DFT results

Compound, Space group, Method, Direct absorption edge (α = 10 μm⁻¹) [eV], Direct optical absorption coefficient α at λ = 589 nm [per μm], Maximum theoretical PV efficiency for a 0.5-micrometer-thick absorber (direct absorption only) [%]
Ba2PbZrO6, Fm-3m, r2SCAN shifted to the HSE06 gap, 4.80, 0.00, 0.0